DFT results

## MnRh2Sn in I4/mmm
r²SCAN results
DOS near EF (about ±0.4 eV): 0.264 states/eV per atom
ω_max(Γ) of the simulation cell: 233.4 cm^-1
largest atomic spin magnetic moment: 4.141 μB

## Zr4CoNi in I422, No. 97
LAK results
DOS near EF (about ±0.4 eV): 1.097 states/eV per atom

## Ti2Nb2SeS in Imma, No. 74
HSE06+D3(BJ) results
DOS near EF (about ±0.4 eV): 0.430 states/eV per atom

## TiNb3W2Al2 in I4mm, No. 107
optB88-vdW results
DOS near EF (about ±0.4 eV): 0.667 states/eV per atom

## Ti2CoAl8 in P4/mmm, on the lattice of Zr2CoAl8
HSE06 results
DOS near EF (about ±0.4 eV): 0.368 states/eV per atom

## ordered Ba2Zn0.5Cd0.5 in P2/m, No. 10
HSE06 results
DOS near EF (about ±0.4 eV): 0.869 states/eV per atom
ω_max(Γ) of the simulation cell: 89.91 cm^-1
excess enthalpy over a mechanical mixture of I4/mmm Ba2Zn and I4/mmm Ba2Cd: 4.540 meV per atom

## LuIr2B2N in I4/mmm
r2SCAN+rVV10 results
DOS near EF (about ±0.4 eV): 0.182 states/eV per atom

## BaNbB4 in Cmmm, No. 65
PBEsol results
DOS near EF (about ±0.4 eV): 0.267 states/eV per atom
ω_max(Γ) of the simulation cell: 763.0 cm^-1

## La3N2S in C2/m, No. 12
PBEsol results
DOS near EF (about ±0.4 eV): 0.252 states/eV per atom

## SrTaP2O8 in C2/m, +2% biaxial strain in the (001) plane, other dimensions held
WC results
DOS near EF (about ±0.4 eV): 0.397 states/eV per atom

## BaSrMg4Ag6 in P6/mmm, +1.5% biaxial strain in the (10-10) plane
PBEsol results
DOS near EF (about ±0.4 eV): 0.474 states/eV per atom
⟨σ∥⟩ (tension positive): 1.455 GPa

## Cd5Sn3Se8 in R-3m, No. 166, -3% biaxial strain parallel to (0001)
PBEsol results
DOS near EF (about ±0.4 eV): 0.161 states/eV per atom
E(ε) − E(0): 12.68 meV per atom
⟨σ∥⟩ (tension positive): -2.908 GPa